Computed values

| compound | space group | case | functional | remark | log10 of the equilibrium concentration per lattice site at 400 °C (stoichiometric crystal) | log10 of the equilibrium concentration per lattice site at 400 °C (0.2 at.% excess Si) | log10 of the equilibrium concentration per lattice site at 400 °C (0.2 at.% excess W) |
|---|---|---|---|---|---|---|---|
| WSi2 | I4/mmm | Si vacancy | RPBE + dilute-defect thermodynamics with r2SCAN vibrations | the same calculation in r2SCAN missed its lab check on diffusion in compounds; may not be converged with the cell's size | -12.3 | -17.3 | -2.9 |